Simulation summary

compound & symmetry & system & method & remark & result \\
\hline
initially bare Al(110), then modified (added O: 4.4 per nm²) & - & recoil ejection of AlO from the surface, kick along the outward normal to the group AlO as a whole with ligands that it shared with its neighbours, which has 1 Al-Al, 3 Al-O and 1 O-Al bonds to the surface and whose Al lies 0.94 Å below the highest atom, 0.90 nm² cell at 0 K, one trajectory after a recoil of 11.85 eV & r²SCAN molecular dynamics & - & ejection angle from the surface normal as the Al$_2$O clears the surface 28 degrees; lateral KE of the ejected Al$_2$O as it comes clear 0.15 eV; E$_{kin}$ (rot. + vib.) of the outgoing Al$_2$O as it escapes the surface 1.95 eV; E$_{kin}$ of the slab at the instant the ejected Al$_2$O clears the surface 1.83 eV; largest slab-atom displacement at the moment the ejected Al$_2$O comes clear 2.27 Å \\
RuCp2 adsorbed on bare Ge(111), with adatoms and rest atoms (2×2) & - & 0.60 intact molecules per nm² & HSE06-D3//r²SCAN+rVV10 & the same calculation in r2SCAN+rVV10 missed its lab check & adsorption energy (negative if bound) -0.80 eV \\
lithium metaniobate & R3c, rhombohedral & cleavage fracture on (10-11) planes, LiNbO$_3$-type, corrugated cut, interdigitation depth 0.60 Å, O outermost on each side & r²SCAN & this cut was chosen for its relaxed work, and a flat one may break fewer bonds & cleavage stress σ at an opening of 1.05 Å (unrelaxed) 23.7 GPa; cleavage stress σ at an opening of 1.4 Å (unrelaxed) 18.4 GPa; cleavage stress σ at an opening of 1.9 Å (unrelaxed) 11.3 GPa; cleavage stress σ at an opening of 2.6 Å (unrelaxed) 4.89 GPa; cleavage stress σ at an opening of 3.6 Å (unrelaxed) 1.33 GPa \\
unmodified nickel (111) & - & ordered monolayer of the alkyne C12H5F17 (R-C≡CH → RCC* + ½ H2, R = 1H,1H,2H,2H-perfluorodecyl), molecular coverage 2.4 nm⁻², 1 per periodic cell & BEEF-vdW on rev-vdW-DF2 geometries & this kind of calculation missed its lab check; such changes were mostly too negative & WF shift vs. uncoated substrate -0.67 eV \\